Computed values

B2GP-PLYP-D3(BJ)//ωB97X-D3(BJ) predicts that the gas-phase electron-impact dissociative ionization Si2F6 + e⁻ → F⁺ + SiF3SiF2 + 2e⁻ (parent molecule: hexafluorodisilane) (remark: not checked against measurements) has a thermochemical onset at 0 K of 24.15 eV.

ωB97M-V//ωB97X-D3(BJ) gives the gas-phase ion-pair formation e⁻ + GaMe2(NSi2H6) → GaMe(NSi2H6)⁺ + CH3⁻ + e⁻ (remark: not checked against measurements) a thermochemical onset at 0 K of 9.43 eV.

ωB97M-V//ωB97X-D3(BJ) gives the gas-phase dissociative ionization e⁻ + WO2Br2 → WO2Br⁺ + Br + 2 e⁻ (remark: not checked against measurements) a thermochemical onset at 0 K of 13.27 eV.

r2SCAN-D4//ωB97X-D3(BJ) predicts that the gas-phase dissociative ionization e⁻ + InMe2(SiH3) → InMe2⁺ + SiH3 + 2 e⁻ (remark: not checked against measurements) has a thermochemical onset at 0 K of 8.36 eV.